Calculated properties

Formula & Space group & System & Functional & Remark & Result \\
\hline
CuLaCaTe3(010) slab & No. 11 & 8.6 Å thick film & DFT (PBEsol) & - & surface formation energy 0.6 J m-2 \\
chalcopyrite SnCdSb2 & - & - & MACE-MPA-0 (machine-learned potential) & - & Hill shear modulus 11.58 GPa; E_VRH 31.68 GPa; elastic stiffness constant C11 50.30 GPa; elastic stiffness constant C12 35.76 GPa; elastic stiffness constant C13 34.91 GPa; elastic stiffness constant C33 47.68 GPa \\
hexagonal Ga2S3 & - & C on the S site (C_S) (site 3 of 3), 1 in every 18 substituted & mBEEF & doubtful: it includes the strain energy of another functional's geometry & substitution energy 4.8 eV \\
Al3Zn4MgCa2 & No. 115 & neutral Zn-on-Al antisite (Zn_Al) (5-fold site), 30-atom supercell & DFT (PBEsol) & - & DOS near EF (about ±0.4 eV) 0.439 states/eV per atom \\
Ga3Co4Mn & No. 166 & neutral Mn vacancy (V_Mn), 32-atom supercell & DFT (PBEsol) & - & DOS near EF (about ±0.4 eV) 0.713 states/eV per atom; spin polarisation near the Fermi level 21.18 %; largest on-site spin moment 2.874 Bohr magnetons \\
C15 Pt2Yb & - & - & DFT (PBEsol) & - & DOS near EF (about ±0.4 eV) 0.585 states/eV per atom \\
Zr5Fe4Co & P4/mmm & (110) surface, 8.8 Å film & DFT (PBEsol) & - & E_vac − EF 4.1 eV \\
Sc2S2Te(010) slab & No. 71 & 7.6 Å thick film & EV93 & - & electron affinity (EA) 3.7 eV \\